DFT results

GaAlS2 (P-6m2) by r2SCAN+D3(BJ) => computed band gap 1.77 eV
CaCoAgSi₂ (I4̄m2), lattice fixed to that of CaCoCuSi₂ by hybrid DFT (HSE06) => computed band gap 0.00 eV
CsKInBi (R3m) by hybrid DFT (HSE06) => computed band gap 0.60 eV
CsBaHgBi (F4̄3m) by hybrid DFT (HSE06) => computed band gap 0.99 eV
Ge₂In₂S₅ (P3̄m1) by HSE03 => computed band gap 0.77 eV
C₇H₈P₂O₂ (P1̄) by DSH => computed band gap 2.49 eV
Zn₂MnWO₆ (P2₁/c) by hybrid DFT (HSE06) => computed band gap 1.56 eV
AuRhO₂ (R3̄m), applied [11̄00]–[0001] shear of +5.4% by SCAN0 => computed band gap 2.55 eV
Ti₃Co₅Al₂ (P4/mmm), under biaxial strain of +1.2% in the (001) plane by LDA+SOC => computed band gap 0.00 eV
AlGa₃AsSb₃ (P3m1), under biaxial strain of -1% in the (0001) plane by DFT (PBEsol) => computed band gap 0.00 eV
lead (Im3̄m), +0.5% [001] uniaxial strain by MS2 => computed band gap 0.00 eV; vs lab value: unstrained Pb (Fm-3m): band gap = 0 eV (a metal, no gap)
Li₂CaZrAs₄ (P4mm), under biaxial strain of -0.75% in the (110) plane by LAK => computed band gap 0.00 eV
In₆WO₁₂ (R3̄) by GW (G0W0 from HSE06) => computed band gap 3.76 eV
KNa₂P (R3m) by rSCAN => computed band gap 0.32 eV
V₂MoCrN₄ (P6̄m2) by hybrid DFT (HSE06) => computed band gap 0.00 eV
titanium(III) sulfide (R3̄), +1.5% [112̄0] uniaxial strain by DFT (PBEsol) => computed band gap 0.00 eV
Rb2Al2BiAsH2 (Pm), -2.4% uniaxial strain along [010] by LAK => computed band gap 1.72 eV
Pu2Pt2Sn (P4/mbm) by HISS => computed band gap 0.00 eV
Co₄Ni₅Pt (Amm2), applied [100]–[001] shear of +5.4% by hybrid DFT (HSE06) => computed band gap 0.00 eV
Ga4SbAs3 (Pm) by DFT (r2SCAN) (remark: doubtful: the gap is so narrow that the bands may be crossed or inverted) => computed band gap 0.12 eV; vs lab value: GaAs0.75Sb0.25 (alloy, F-43m): band gap = 1.08 eV (film, 300 K, photoemission)
tetragonal silicon disulfide, at a pressure of 3 GPa by MS1 => computed band gap 3.46 eV
In₂Al₅P₆As (R3m) by rMS-RPBEl => computed band gap 1.48 eV
LaYSbBi (R3m), +1% [112̄0] uniaxial strain by r2SCAN+D3(BJ)-ATM+SOC => computed band gap 0.00 eV
Ni₃AuIn₂ (P6/mmm), under biaxial strain of -2.4% in the (0001) plane by DFT (r2SCAN) => computed band gap 0.00 eV
Rb₂MgMnF₆ (Fm3̄m), (001)-layered antiferromagnetic order by hybrid DFT (HSE06) => computed band gap 6.13 eV
Hf2Cr2AlC3 (P63/mmc) by DFT (PBEsol) => computed band gap 0.00 eV
LiICl₂ (P6₃/mmc), at a pressure of 2 GPa by hybrid DFT (HSE06) => computed band gap 1.77 eV
LiYBr₄ (P2/m) by rev-vdW-DF2 => computed band gap 2.92 eV
Hf₂TiSnTe₆S₂ (P2/m) by hybrid DFT (HSE06) => computed band gap 0.00 eV
FeNi₅ (P4/mmm), under biaxial strain of +3% in the (001) plane, other dimensions fixed by HSEsol => computed band gap 0.00 eV
Au₂Al (P6₃/mmc) by hybrid DFT (HSE06) => computed band gap 0.00 eV; vs lab value: Au2Al (phase not stated): band gap = 0 eV (metallic, no gap)
lead tetrabromide (C2/c), at a pressure of 8 GPa by DFT (r2SCAN) => computed band gap 1.09 eV